Computed values

formula	symmetry	case	functional	a-axis length [Å]	lattice parameter b [Å]	lattice parameter c [Å]	mean distance between the dopant and its 4 nearest neighbours [Å]	volume change per atom [%]
SnGe$_{4}$Si	P1, no. 1	Pb$_{Sn}$ defect (next to 2 Ge and 2 Si), substituted fraction x = 1/4	r2SCAN	4.098	7.115	10.83	2.643	0.755